Computed values

the reaction Ru(MeCp)* + O* → Ru* + cyclo[C(CH3)(O)CHCHCHCH]* on Ru(0001) was studied in harmonic transition-state theory on r2SCAN+rVV10//rev-vdW-DF2 (remark: the same calculation in rev-vdW-DF2 missed its lab check on barriers; only an estimate, as no saddle converged), where its log10 of the site-normalized forward rate constant in s⁻¹ at unit coverages, 200 °C equals -6.7, its log10 of the site-normalized forward rate constant in s⁻¹ at unit coverages, 300 °C equals -3.6, its log10 of the site-normalized forward rate constant in s⁻¹ at unit coverages, 400 °C equals -1.5 and its log₁₀(k_−1/s⁻¹), reverse step, per site with θ = 1 for each reacting adsorbate, T = 300 °C equals 11.2.
Within harmonic transition-state theory on rev-vdW-DF2, the reaction MoCp2Cl2* + Si* → MoCp2Cl* + SiCl* on Mo(110) (remark: this method missed its lab check on barriers; the barrier may be too low, as DFT didn't follow the whole path; the barrier may be far too high, as the path may not begin at the reactant's lowest pose) is found to have a log10 of the site-normalized forward rate constant in s⁻¹ at unit coverages, 200 °C of -1.6, a log10 of the site-normalized forward rate constant in s⁻¹ at unit coverages, 300 °C of 1.0, a log10 of the site-normalized forward rate constant in s⁻¹ at unit coverages, 400 °C of 2.8 and a log₁₀(k_−1/s⁻¹), reverse step, per site with θ = 1 for each reacting adsorbate, T = 300 °C of -20.5.